Computed values

Crystal, Symmetry, Case, Theory, Result
ordered In₀.₂₅Ga₀.₇₅TlSe₂, P3m1, +1% (0001) biaxial strain, optPBE-vdW, elastic strain energy 1.077 meV/atom; mean in-plane stress σ∥ (positive = tensile) 0.605 GPa
Cl₆CuNiRb₂, P3̄m1, +2% (0001) biaxial strain, MACE-MPA-0 (machine-learned potential), elastic strain energy 2.485 meV/atom; mean in-plane stress σ∥ (positive = tensile) 0.709 GPa
Pb2ZrSnO6, Pm, +0.75% biaxial strain in the (001) plane, r2SCAN, elastic strain energy 1.038 meV/atom; mean in-plane stress σ∥ (positive = tensile) 1.808 GPa
tetragonal O₃W, P4/nmm, +4.5% shear deformation between [100] and [001], r2SCAN, elastic strain energy 5.537 meV/atom; σ_shear 2.791 GPa
Mn₄N, Pm3̄m, +1.5% (110) biaxial strain, SevenNet-l3i5 (machine-learned potential), elastic strain energy 4.508 meV/atom; mean in-plane stress σ∥ (positive = tensile) 4.817 GPa
skippenite (Bi₂Se₂Te), R3̄m, +3% (112̄0) biaxial strain, GFN1-xTB (tight binding), elastic strain energy 7.599 meV/atom; mean in-plane stress σ∥ (positive = tensile) 1.356 GPa
ordered Sn₀.₃₇₅Ge₀.₃₁₂₅Si₀.₃₁₂₅, P3m1, +1% (0001) biaxial strain, SOGGA, elastic strain energy 2.143 meV/atom; mean in-plane stress σ∥ (positive = tensile) 1.413 GPa
spinel Ga₂O₄Zn, Fd3̄m, [001] axis strained uniaxially by -0.8%, vdW-DF3-opt1, elastic strain energy 0.375 meV/atom; uniaxial stress σ (positive in tension) -1.114 GPa
ordered In₀.₇₅Ga₀.₂₅As₀.₅Sb₀.₅, Amm2, +1% (010) biaxial strain, PET-OMat-S (machine-learned potential), elastic strain energy 1.682 meV/atom; mean in-plane stress σ∥ (positive = tensile) 0.856 GPa
N₂Pt, Pa3̄, -0.8% (001) biaxial strain, LDA, elastic strain energy 3.387 meV/atom; mean in-plane stress σ∥ (positive = tensile) -7.663 GPa
Sb₂TaTi₅, P4̄m2, [001] axis strained uniaxially by -2%, r2SCAN, elastic strain energy 4.190 meV/atom; uniaxial stress σ (positive in tension) -3.925 GPa
ordered Mg₀.₅Zn₀.₅O, P3m1, [112̄0] axis strained uniaxially by -1.5%, PBEsol, elastic strain energy 1.060 meV/atom; uniaxial stress σ (positive in tension) -1.839 GPa
Al₂As₅BGa₂, R3m, "-3.6% [0001] uniaxial strain, lateral dimensions fixed", GFN1-xTB (tight binding), elastic strain energy 12.80 meV/atom; uniaxial stress σ (positive in tension) -5.596 GPa
Ti2CuAl, P21/m, "+2.4% uniaxial strain along [100], other dimensions held", PET-MAD-S 1.6 (machine-learned potential), elastic strain energy 3.840 meV/atom; uniaxial stress σ (positive in tension) 3.305 GPa
In₇Te₁₀, R32, "(0001) in-plane biaxial strain of +1.5%, no out-of-plane cell relaxation", PBEsol, elastic strain energy 1.668 meV/atom; mean in-plane stress σ∥ (positive = tensile) 0.480 GPa
ordered AsGaS₁.₅Te₁.₅, R3m, +0.5% (0001) biaxial strain, rev-vdW-DF2, elastic strain energy 0.375 meV/atom; mean in-plane stress σ∥ (positive = tensile) 0.511 GPa
Al₃Co₂Cu, P4/mmm, +0.75% (100) biaxial strain, PET-OMat-S (machine-learned potential), elastic strain energy 0.924 meV/atom; mean in-plane stress σ∥ (positive = tensile) 1.637 GPa
CaMgRb₂Sb₂, P4̄m2, [001] axis strained uniaxially by +1%, PBEsol, elastic strain energy 0.263 meV/atom; uniaxial stress σ (positive in tension) 0.247 GPa
Sb₂Zn₃, C2/m, +1.2% (010) biaxial strain, PET-MAD-S 1.6 (machine-learned potential), elastic strain energy 1.774 meV/atom; mean in-plane stress σ∥ (positive = tensile) 0.924 GPa
C₆H₉N₃S₂, P2₁, -1.2% (001) biaxial strain, rVV10, elastic strain energy 0.175 meV/atom; mean in-plane stress σ∥ (positive = tensile) -0.216 GPa
ordered Hg₀.₄Mg₀.₆S₀.₂Se₀.₈, R3m, [0001] axis strained uniaxially by +2.4%, r2SCAN, elastic strain energy 3.012 meV/atom; uniaxial stress σ (positive in tension) 1.546 GPa
C₈Si₅Ti₃, P3m1, "(112̄0) in-plane biaxial strain of +2%, no out-of-plane cell relaxation", r2SCAN, elastic strain energy 13.19 meV/atom; mean in-plane stress σ∥ (positive = tensile) 9.087 GPa
ordered Si₀.₁₂₅Ge₀.₈₇₅, P4̄m2, [001] axis strained uniaxially by -1.5%, MACE-MPA-0 (machine-learned potential), elastic strain energy 1.297 meV/atom; uniaxial stress σ (positive in tension) -1.191 GPa
CePt₂Zn₃, P6/mmm, "(0001) in-plane biaxial strain of -3%, no out-of-plane cell relaxation", MACE-MPA-0 (machine-learned potential), elastic strain energy 26.26 meV/atom; mean in-plane stress σ∥ (positive = tensile) -8.697 GPa